| Compound | Symmetry | System | Method | Computed smallest direct gap [eV] |
|---|---|---|---|---|
| (100)-oriented SbSr2 surface | I4/mmm | d_slab = 4.9 Å | GGA-PBEsol | 0.338 |